{"formula": "α-cristobalite SiO2(101) with 4.9 single silanols per nm²", "case": "reaction O-BH2* + H2O → O-BH(OH)* + H2 (co-reactant's ligand exchange; following O-H* + BH3 → O-BH2* + H2; the grafted B is bonded to one O of the surface), 1.63 nm² cell", "xc": "transition-state theory on RPBE//r²SCAN+rVV10", "remark": "r2SCAN+rVV10 missed its lab check on barriers", "log10 of the rate constant of crossing the barrier in s⁻¹ (from the adsorbed state, 300 °C)": 6.4, "log10 of the rate constant of crossing the barrier in s⁻¹ (from the adsorbed state, 400 °C)": 7.2}